[r2SCAN meta-GGA] Hf₂VZn [P4/mmm], (110) slab, 11.6 Å film: work function = 4.32 eV
[r2SCAN+D3(BJ)] TaSn₄Se₁₀ [P3̄m1], As_Se defect (site 2 of 5), 1 in 30: density of states within about 0.4 eV of the Fermi level = 0.248 states/eV per atom
[GGA-PBEsol] Ag₂B₂SSe₃ [C2]: calculated band gap = 1.50 eV
[MACE-MPA-0 (machine-learned potential)] Hf₅Ru₄Ni [P4/mmm]: bulk modulus = 175 GPa
[GGA-PBEsol] Ti₂NiAl₃, (101̄0)-oriented film, about 9 Å thick (on the ordered crystal's own axes), with Si for the outermost Al: density of states within about 0.2 eV of the Fermi level = 0.996 states/eV per atom, spin polarisation near the Fermi level = -6.32 %, largest spin moment on one atom = 0.588 μB
[PBEsol+DMFT] Co3Ni5Cu2 [P3m1]: largest lasting moment of a d shell in the paramagnet = 1.008 μB, largest instantaneous moment of a d shell = 1.680 μB
[r2SCAN+rVV10] ScNiAl4 [P21/m]: volume = 15.9 Å³ per atom
[MACE-MPA-0 (machine-learned potential)] CaMn4Ge6 [I-42m]: shear modulus (Hill average) = 56.01 GPa, Young's modulus (Hill average) = 139.9 GPa, elastic constant C11 = 177.7 GPa, elastic constant C12 = 36.43 GPa, elastic constant C13 = 53.10 GPa, elastic constant C33 = 200.4 GPa